PET-OMat-S (machine-learned potential) run on PtTe in P63/mmc, (10-10) surface, 11.0 Å film finished: surface energy = 0.31 J/m2
HSE06 run on ZrNH in F4̄3m, (110)-oriented surface, 8.8 Å film finished: surface energy = 1.40 J/m2
rigid-ion Morse (force field) run on Li2O in Pnma, (010) surface, 9.3 Å film finished: surface energy = 0.97 J/m2
HSE06 run on MgPd₂As in Pnma, (001)-oriented surface, 14.0 Å film (remark: doubtful: it includes the strain energy of another functional's geometry) finished: surface energy = 1.02 J/m2
WC run on Ca₃N₂ in P3̄m1, (101̄1)-oriented surface, 8.9 Å film (remark: doubtful: it includes the strain energy of another functional's geometry) finished: surface energy = 0.87 J/m2
LDA run on Sc₂GeTe in P6₃/mmc, (112̄0)-oriented surface, 4.0 Å film (remark: doubtful: it includes the strain energy of another functional's geometry) finished: surface energy = 1.10 J/m2
r2SCAN run on CaGeO₃ in R3̄, (112̄0)-oriented surface, 5.2 Å film finished: surface energy = 0.87 J/m2
PBEsol run on SrCa₅S₆ in C2/m, (010)-oriented surface, 6.0 Å film finished: surface energy = 1.10 J/m2
HSE06 run on MgPtGa₃ in I4mm, (100)-oriented surface, 5.7 Å film (remark: doubtful: it includes the strain energy of another functional's geometry) finished: surface energy = 0.96 J/m2
PET-MAD-S 1.6 (machine-learned potential) run on CsAsF₄ in C2, (100)-oriented surface, 11.4 Å film finished: surface energy = 0.11 J/m2
PET-OMAD-S (machine-learned potential) run on Hf₂NbAl in Cmcm, (010)-oriented surface, 4.9 Å film finished: surface energy = 1.97 J/m2
MACE-MPA-0 (machine-learned potential) run on NbPd₂ in I4/mmm, (100)-oriented surface, 8.4 Å film finished: surface energy = 2.11 J/m2